{"formula": "gaseous Nb(NEt2)", "case": "name: (diethylamido)niobium", "xc": "binary-encounter-Bethe (BEB) theory on Hartree-Fock orbitals with an ωB97M-V threshold", "remark": "not checked against measurements; Hartree-Fock's electronic state may differ from DFT's", "electron-impact ionization rate coefficient (Maxwellian electrons, kT = 2 eV) [m³/s]": 2.4e-15, "electron-impact ionization rate coefficient (Maxwellian electrons, kT = 3 eV) [m³/s]": 1e-14, "electron-impact ionization rate coefficient (Maxwellian electrons, kT = 5 eV) [m³/s]": 4.2e-14, "electron-impact ionization rate coefficient (Maxwellian electrons, kT = 10 eV) [m³/s]": 1.6e-13}
{"formula": "rearranged form of bare β-Si3N4(0001), after replacing 2 N by 3 O at 2.7 places per nm²", "case": "reaction 2 N(surface) + 3 H2O(g) → 3 O(surface) + 2 NH3(g), 1.50 nm^2 surface supercell", "xc": "r2SCAN+rVV10", "remark": "not checked against measurements; a rebuilt layer, which a real surface needn't reach; its edge-sharing tetrahedra may be unusually reactive", "mean reaction energy (from zero up to this coverage) [eV]": -5.65, "mean reaction energy (from 2.0 per nm² up to this coverage) [eV]": -5.24}
{"formula": "the reaction CH2C(O)CHN(CH2)CH2O* → CH2NCHC(CH2)O* + HCHO* on Cu(111)", "xc": "RPBE//rev-vdW-DF2", "remark": "not checked against measurements", "reaction energy (each species adsorbed separately) [eV]": 0.62}
{"formula": "amorphous InGaZnO4 of low density (5.53 g/cm³)", "case": "O atom (bonded to 3 In; 2.94 Å from the defect) at an O vacancy holding two H (charge 0; as two H on metals; the missing O was bonded to 3 In and 1 Ga; nearest metals Ga at 1.9 Å, In at 2.3 Å, In at 2.4 Å, In at 2.8 Å and In at 3.6 Å)", "xc": "r2SCAN meta-GGA", "remark": "such values missed their lab check; a learned potential made the glass; includes a lasting rearrangement of the glass", "quadrupole coupling C_Q of ¹⁷O [MHz]": 5.54, "field-gradient asymmetry η": 0.68}
{"formula": "single hydrogen atom at an oxygen vacancy site in amorphous In-Ga-Zn oxide, cation ratio In:Ga:Zn = 1:4:1", "case": "site with 3 Ga neighbours, averaged over 6 sites", "xc": "HSE06 hybrid DFT", "remark": "a learned potential made the glass; not checked against measurements; leaves out levels buried in the valence band; some of its traps are shallow in r2SCAN, and may ionise in a larger cell", "filled Kohn-Sham defect level relative to the conduction band minimum (charge -1) [eV]": -1.16}
{"formula": "non-crystalline SiO2 with 4.1 surface OH groups per square nanometer", "case": "reaction O-H* + RuO4 → O-RuO3(OH)* at a full inhibitor layer of trimethoxy(phenyl)silane (bound by SiPh(OMe)3 + H* → SiC8H11O2* + CH4O; 2.1 per nm²), supercell area 1.45 nm², p_gas = 10 Pa", "xc": "transition-state theory on r2SCAN+rVV10", "remark": "not checked against measurements; one patch of a glass that a learned potential made; the product can fall back, so it assumes a further step that takes 1 s; the slab has a lower form; with estimated vibrations", "log10 of the net rate per site in s⁻¹, ignoring competing reactions (150 °C)": -20.7, "log10 of the net rate per site in s⁻¹, ignoring competing reactions (250 °C)": -19.1, "log10 of the net rate per site in s⁻¹, ignoring competing reactions (350 °C)": -18.0}
{"formula": "F added to a threefold-coordinated Si atom (bonded to three C) near the interface of SiO2 with the polar surfaces of 4H-SiC (model 2)", "case": "in the 4H-SiC, 0.8 Å away from interface 1 with SiO2, Si face (0001)", "xc": "HISS", "remark": "one site in one model; shallow levels aren't counted; a lower structure may be missing", "stable charge across the gap of 4H-SiC [e]": 0.00}
{"formula": "gas-phase dissociation AlH2(iBu) → AlH2 + iBu", "xc": "B2GP-PLYP-D3(BJ)//ωB97X-D3(BJ)", "remark": "not checked against measurements", "bond dissociation energy at 0 K [eV]": 3.26}
{"formula": "diamond cubic Si", "sg": "Fd-3m", "case": "Ga on Si's site next to a vacancy of Si, net spin 1 μB at charge 0 and 2 μB at charge -1", "xc": "HSE06 hybrid DFT", "remark": "the spin is unsure; such barriers missed their lab check, and real ones can be far lower", "classical capture barrier from the configuration-coordinate curves (electron capture at charge 0) [eV]": 0.07, "Marcus capture barrier (electron capture at charge 0) [eV]": 0.12, "Marcus capture barrier (hole capture at charge -1) [eV]": 0.28}
{"formula": "undercoordinated Si atom (two bonds to O, one to Si, one dangling) near the boundary between SiO2 and the (110) surface of Si0.75Ge0.25 strained to a Si substrate", "case": "1.4 Å into the amorphous SiO2 from interface 1, total charge 0, reaction: Si-H + H′2 → Si-H′ + HH′", "xc": "r2SCAN meta-GGA", "remark": "one path at one site in one model; the same calculation in HSE06 missed its lab check", "energy of the initial state relative to the neutral passivated site alone and H2 in the gas [eV]": 0.47, "energy of the transition state relative to the neutral passivated site alone and H2 in the gas [eV]": 2.40, "energy of the final state relative to the neutral passivated site alone and H2 in the gas [eV]": 0.03}
{"formula": "an intermediate of the gas-phase ligand exchange Co(acac)2 + BH3 → CoH(acac) + BH2OC(CH3)(CHC(CH3)(O))", "case": "quartet, with both the old and the new bonds; acac: acetylacetonate", "xc": "PW6B95-D3(BJ)//ωB97X-D3(BJ)", "remark": "not checked against measurements", "enthalpy at 298 K relative to the separated reactants [kJ/mol]": -87.0}
{"formula": "hydroxylated monoclinic ZrO2(-111), with 4.5 bridging OH per nm²", "case": "band of the bend of OH bonded to two Zr (the higher in wavenumber of 2 such; 6 modes per cell), 1.3 nm² cell", "xc": "r2SCAN+rVV10", "remark": "not checked against measurements", "infrared intensity (per cell, field normal to the surface) [km/mol]": 84}